Compound  Space group  System  Method  Nearest-neighbor Zn-N distance (charge state +3) [Å]  Zinc displacement from the lattice site in the +3 charge state [Å]  Nearest-neighbor Zn-N distance (charge state +2) [Å]  Zinc displacement from the lattice site in the +2 charge state [Å]  Nearest-neighbor Zn-N distance (charge state +1) [Å]  Zinc displacement from the lattice site in the +1 charge state [Å]
Si2CN4  Aea2  zinc substitutional on carbon  DD-RSH-CAM  1.90  1.82  1.92  1.61  1.89  1.49